Simulation summary

Crystal & Symmetry & Theory & Debye temperature derived from elastic moduli [K] & observed \\
\hline
cubic cadmium sulfide & F-43m, #216 & Stillinger-Weber (force field) & 331.6 & CdS (wurtzite, P63mc): Debye temperature 220 K \\
ordered Hf0.75Ti0.25H2 & I4/mmm, #139 & PET-OMAD-S (machine-learned potential) & 231.0 & - \\